SrAg<sub>5</sub> in P6/mmm, #191 was studied in DFT-r2SCAN, where its mean on site force constant (Sr) equals 44 N/m and its mean on site force constant (Ag) equals 76 N/m.